Simulation summary

Within r2SCAN meta-GGA, CuNb<sub>2</sub>O<sub>6</sub> (copper niobate) in C2, No. 5 is found to have a m<sub>h</sub>* (⊥ ab plane) of 4.4 m0 and a m<sub>h</sub>* along b of 11 m0.
Within r2SCAN+rVV10, CsAlP2TeS6 in C2 is found to have a m<sub>h</sub>* along b of 0.38 m0, a hole effective mass along the a axis of 2.8 m0 and a m<sub>h</sub>* (⊥ ab plane) of 25 m0.
Within r2SCAN+rVV10, C<sub>16</sub>H<sub>15</sub>N<sub>2</sub>O<sub>3</sub>P in P-1, No. 2 is found to have an effective hole mass 11° away from the [10−1] direction of 8.7 m0, a hole effective mass m<sub>h</sub>* at 8° from the b* axis of 17 m0 and an effective hole mass 23° away from the [101] direction of 33 m0.
Within r2SCAN+U, Ba<sub>2</sub>Ni<sub>2</sub>ClF<sub>7</sub> in P2<sub>1</sub>/m, No. 11 is found to have a m<sub>h</sub>* along b of 2.5 m0 and an effective hole mass along the crystallographic c axis of 12 m0.
Na<sub>4</sub>Sc<sub>3</sub>VO<sub>8</sub> in R-3m, No. 166 was studied in r2SCAN+U, where its valence-band hole effective mass within the ab plane equals 5.0 m0.
Within r2SCAN+rVV10, Li4IBrCl2 in Pmn21 is found to have a hole effective mass along the a axis of 0.63 m0, an effective hole mass along the crystallographic c axis of 7.0 m0 and a m<sub>h</sub>* along b of 12 m0.
Measurements on SnS (Pnma) find a hole mass of 0.2 m_e (orthorhombic, single crystal, in the basal plane, infrared free-carrier reflection) and a hole mass of 0.95 m_e (orthorhombic, density-of-states). α-SnS in Pnma was studied in r2SCAN+rVV10, where its m<sub>h</sub>* along b equals 0.32 m0, its effective hole mass along the crystallographic c axis equals 0.35 m0 and its hole effective mass along the a axis equals 3.6 m0.
Within r2SCAN meta-GGA, Rb<sub>3</sub>CePu<sub>2</sub>O<sub>9</sub> in Cm, No. 8 is found to have a m<sub>h</sub>* along b of 2.2 m0 and an effective hole mass 26° away from the [101] direction of 18 m0.